Simulation summary

According to SevenNet-0 (machine-learned potential), neutral hydrogen in an interstitial position (H_i) in tetragonal MnRu2As (P4/mmm) (32 atoms per supercell, pure elements as reference) has a formation enthalpy of 0.22 eV.
According to rev-vdW-DF2, rhombohedral RbNaTlBi (R3m) has a hole eff. mass (directional harmonic avg.) of 0.390 m_0.
According to SevenNet-0 (machine-learned potential), Rh2Co3Ni (P3m1) has a G_VRH of 70.69 GPa, an aggregate Young's modulus Y (VRH) of 193.7 GPa, an elastic tensor component C11 of 381.8 GPa, an elastic tensor component C12 of 257.3 GPa, an elastic tensor component C13 of 153.0 GPa and an elastic tensor component C33 of 366.3 GPa.
According to HSE12s, the (10-10) surface of Hf3PtAl3Ge2 (P-62m) (17.6 Å film) has a work function of 3.64 eV.
At the DFT (r2SCAN) level, hexagonal Cr3Fe3GeAs2(10-10) surface (P-62m) (15.3 Å thin film) shows a net spin moment of 1.90 Bohr magnetons per atom.
According to BEEF-vdW, trigonal Mg2In7(0001) surface (P-31m) (14.6 Å thin film) (remark: doubtful: it includes the strain energy of another functional's geometry) has a surface formation energy of 0.35 J/m2.
According to AM05, a neutral vacancy on the palladium sublattice (V_Pd) (4-fold site) in orthorhombic Ba2Pd3AgIn4 (C222) (30-atom supercell) has a density of states N(E) averaged over approximately E_F ± 0.4 eV of 0.622 states/eV per atom.
At the DFT (r2SCAN) level, tetragonal LaAgW2O8 (I-4) shows a calculated density of 7.315 g/cm3, an average nearest-neighbor distance ⟨d_NN⟩ of 1.917 Å, a length of lattice vector a of 5.402 Å, a unit-cell parameter c of 11.55 Å and an average distance d_avg from W to the 4 nearest atoms of 1.799 Å.
According to hybrid DFT (HSE06), a neutral vacancy on the palladium sublattice (V_Pd) (site 3 of 5) in tetragonal ScPd14Zn (P4/mmm) (32-atom supercell) has a density of states N(E) averaged over approximately E_F ± 0.4 eV of 0.732 states/eV per atom.
At the TASK level, La substituting for Zr (site 1 of 3) in HfZr3S7Se (P3m1) (1 in 9) (remark: doubtful) shows a total spin moment m_s of the cell of 0.496 μB and a largest local spin magnetic moment μ_spin of 0.096 μB.
According to DFT (PBEsol), monoclinic Pd3Se4 (C2/m) has a density of states N(E) averaged over approximately E_F ± 0.4 eV of 0.487 states/eV per atom, a G_VRH of 26.04 GPa, an aggregate Young's modulus Y (VRH) of 71.52 GPa, a polycrystalline Poisson's ratio ν (Hill average) of 0.374, a longitudinal sound velocity v_l (polycrystalline) of 4.024 km/s and a transverse elastic wave velocity in the polycrystal of 1.808 km/s.
At the DFT (r2SCAN) level, cubic Nb2MoCo (Fm-3m) shows a lowest Γ-point phonon frequency excluding acoustic modes (imaginary reported as negative) of 182.2 1/cm.